RPBE on r2SCAN geometries predicts that a recoiling Sb atom in Sb2Te3 (tetradymite, 6 × Te coordination, 140-atom box at 0 K, r2SCAN+rVV10 equilibrium lattice, recoil about 3° off [10-10] and 42° off a bond, impact parameter 2.1 Å to the Te atom 2.4 Å downstream, one 9.95 eV trajectory) (remark: not checked against measurements) has an excess potential energy ΔE_pot over the pristine lattice at the trajectory's highest-energy snapshot of 7.00 eV. HSE06 on r2SCAN geometries gives a recoiling O atom in InGaZnO4 (layered, Ga/Zn-ordered structure, axes b < a < c, bonded to 3 In and 1 Zn, 182-atom cell at 0 K, kicked along [0.04 1 0.49], 31° from pointing at a bonded neighbour, on a line that passes 1.1 Å from the O atom 2.6 Å ahead, one trajectory after a recoil of 20.6 eV) (remark: not checked against measurements; may be off, as a trajectory didn't conserve energy well) an excess potential energy ΔE_pot over the pristine lattice at the trajectory's highest-energy snapshot of 15.54 eV. r2SCAN molecular dynamics predicts that a recoiling O atom in HfO2 (monoclinic baddeleyite structure, axes a < b < c, β = 99°, bonded to 4 Hf, 192-atom cell at 0 K, kicked along [-0.2 -0.29 -1], 33° from pointing at a bonded neighbour, on a line that passes 0.9 Å from the O atom 2.5 Å ahead, one trajectory after a recoil of 42.8 eV) has a ΔE_pot at 27.77 fs (relative to the pristine crystal) of 22.87 eV, a ΔE_pot at 42.01 fs (relative to the pristine crystal) of 26.40 eV, a ΔE_pot at 63.7 fs (relative to the pristine crystal) of 29.09 eV, a ΔE_pot at 93.75 fs (relative to the pristine crystal) of 28.90 eV, a ΔE_pot at 139.35 fs (relative to the pristine crystal) of 24.77 eV and a ΔE_pot at 209.13 fs (relative to the pristine crystal) of 22.01 eV. r2SCAN molecular dynamics predicts that a recoiling Mg atom in MgO (Fm-3m) (E_recoil = 74 eV, single run, T = 0 K, N = 184 atoms, CN = 6 (O), PKA direction [-1 -0.88 -0.23], 42° off the PKA→O bond vector, impact parameter b = 0.6 Å to Mg 2.9 Å ahead) has a ΔE_pot at 3.25 fs (relative to the pristine crystal) of 4.45 eV, a ΔE_pot at 4.67 fs (relative to the pristine crystal) of 9.05 eV, a ΔE_pot at 7.12 fs (relative to the pristine crystal) of 17.06 eV, a ΔE_pot at 10.34 fs (relative to the pristine crystal) of 30.63 eV, a ΔE_pot at 15.16 fs (relative to the pristine crystal) of 25.46 eV and a ΔE_pot at 22.96 fs (relative to the pristine crystal) of 30.42 eV. r2SCAN molecular dynamics gives a recoiling P atom in GaP (F-43m) (E_recoil = 14.3 eV, single run, T = 0 K, N = 144 atoms, CN = 4 (Ga), PKA direction [0.75 0.4 1], 54° off the PKA→Ga bond vector, impact parameter b = 1.3 Å to P 3.6 Å ahead) a ΔE_pot at 3.59 fs (relative to the pristine crystal) of 0.61 eV, a ΔE_pot at 6.04 fs (relative to the pristine crystal) of 1.47 eV, a ΔE_pot at 8.59 fs (relative to the pristine crystal) of 2.46 eV, a ΔE_pot at 12.6 fs (relative to the pristine crystal) of 3.66 eV, a ΔE_pot at 18.29 fs (relative to the pristine crystal) of 4.57 eV and a ΔE_pot at 26.01 fs (relative to the pristine crystal) of 6.71 eV. r2SCAN molecular dynamics predicts that a recoiling Si atom in Si3N4 (β-Si3N4-type, 4 N neighbours, 182-atom cell, 0 K, knock-on launched along four-index [-0.54 0.06 0.49 -1], 34° off the nearest bond, miss distance 0.3 Å to the Si atom 3.0 Å ahead, single run at 97.2 eV recoil energy) has a ΔE_pot at 3.5 fs (relative to the pristine crystal) of 16.56 eV, a ΔE_pot at 4.89 fs (relative to the pristine crystal) of 19.63 eV, a ΔE_pot at 7.42 fs (relative to the pristine crystal) of 27.03 eV, a ΔE_pot at 10.86 fs (relative to the pristine crystal) of 42.46 eV, a ΔE_pot at 16.36 fs (relative to the pristine crystal) of 36.40 eV and a ΔE_pot at 24.74 fs (relative to the pristine crystal) of 42.04 eV. r2SCAN meta-GGA predicts that a recoiling Ga atom in GaSb (F-43m) (bonded to 4 Sb, 144-atom cell at 0 K, kicked along [-1 0.15 0.55], 46° from pointing at a bonded neighbour, on a line that passes 1.2 Å from the Sb atom 4.9 Å ahead, one trajectory after a recoil of 24.8 eV) (remark: not checked against measurements) has an excess potential energy ΔE_pot over the pristine lattice at the trajectory's highest-energy snapshot of 19.21 eV. r2SCAN meta-GGA gives a recoiling B atom in BN (F-43m) (struck atom bonded to 4 N, 97.2 eV transferred, single event, 184 atoms per cell, 0 K, initial momentum along [-1 0.15 0.55], 46° off the direction to a bonded atom, N lying 2.9 Å downrange at a lateral offset of 0.7 Å) (remark: not checked against measurements) an excess potential energy ΔE_pot over the pristine lattice at the trajectory's highest-energy snapshot of 80.70 eV.